Simulation summary

With r²SCAN, we obtain for a 2D sheet of ReSeTe (remark: doubtful) a vacuum work function of 3.7 eV.